Calculated properties

In2SbBi in P4mm by PBE+D3 → density of electronic states g(E) within roughly 0.2 eV on either side of the Fermi level 0.256 states/eV per atom, Fermi velocity averaged over the Fermi surface 6.621 10⁵ m/s
α-TiNBr in Pmmn, +1.5% biaxial strain in the (001) plane by r2SCAN+rVV10 (remark: doubtful) → conduction-band effective mass 0.36 m_0
cubic K3Bi by GW (G0W0 from PBE) → calculated direct gap E_g,dir 0.770 eV
ScNi2 in Fd-3m by r2SCAN → density of electronic states g(E) within roughly 0.2 eV on either side of the Fermi level 0.708 states/eV per atom
Sn2GeO2 in I-4m2 by LDA → V/N 19.0 A^3/atom
ordered CoGe0.5Si0.5 in P21/m by PBEsol → magnetization M 0.06 Bohr magnetons per atom
SnGe2Si3N8 in Pm by PBE → shear sound speed (polycrystalline) 4.219 km/s, Debye temperature (elastic) 608.1 K
MnP-type NiGe by PBE → formation enthalpy -0.31 eV atom⁻¹
Al2SeS in R3m, -1.2% biaxial strain in the (0001) plane by PET-OMAD-S+D3(BJ) (machine-learned potential) → E_strained − E_unstrained 2.442 meV atom⁻¹, average in-plane stress (σ_xx + σ_yy)/2 (tensile > 0) -1.534 GPa
Ag2Pb in Fm-3m by PBEsol (remark: doubtful) → density of electronic states g(E) within roughly 0.2 eV on either side of the Fermi level 0.396 states/eV per atom
NaLaTi2O6 in P4/mmm, +2.4% uniaxial strain along [010], other dimensions held by PBEsol → calculated energy band gap 1.97 eV
Mg3Be3Zn2S8 in C2/m, at 4 GPa by HSE06@PBE → calculated energy band gap 1.90 eV
CoCu3 in Cmmm, (001) biaxial strain, ε = -1.5% by PET-OMat-S (machine-learned potential) → E_strained − E_unstrained 4.728 meV atom⁻¹, average in-plane stress (σ_xx + σ_yy)/2 (tensile > 0) -4.426 GPa
ordered W0.5Mo0.5STe in P3m1, (0001)-plane biaxial strain: +1.5%, cell clamped out of plane by SevenNet-0+D3(BJ) (machine-learned potential) → E_strained − E_unstrained 5.271 meV atom⁻¹, average in-plane stress (σ_xx + σ_yy)/2 (tensile > 0) 2.647 GPa
ordered Ga0.5Al0.5Bi in R3m by PBEsol → arithmetic mean of the Voigt and Reuss shear moduli 21.44 GPa, VRH Young's modulus 55.06 GPa, c11 75.07 GPa, c12 28.54 GPa, c13 24.16 GPa, c33 79.24 GPa
KMo2AgC2 in P-6m2, uniaxial [0001] strain of +0.75% by PBE → density of electronic states g(E) within roughly 0.2 eV on either side of the Fermi level 0.648 states/eV per atom, E_strained − E_unstrained 0.363 meV atom⁻¹, stress along the uniaxial loading direction (positive for tension) 1.220 GPa